Computed values

Compound  Symmetry  Functional  Result
Li3Ni4O7 (lithium nickel oxide)  R3, No. 146  r2SCAN+U+rVV10  mass density 5.20 g/cm^3; decomposition energy (negative if stable) 23 meV atom⁻¹
Li5Sr2Ni2N4 (lithium strontium nickel nitride)  I4/mmm, No. 139  PBE  magnetic moment per atom 0.00 μB per atom